{"compound": "Cs2SnBr2Cl2I2", "space_group": "Fmmm", "method": "M06-SX", "remark": "doubtful: it includes the strain energy of another functional's geometry", "mixing enthalpy with respect to I4/mmm Cs2SnBr4I2 and I4/mmm Cs2SnCl4I2 [meV atom⁻¹]": 4.018}